Simulation summary

When bulk AgGaSe2 (chalcopyrite, I-42d) is measured, the band gap is 1.8 eV (298 K, direct). When the (110) surface of chalcopyrite AgGaSe2 (space group I-42d) (8.6 Å film) is calculated with AM05, the calculated E_gap is 1.39 eV.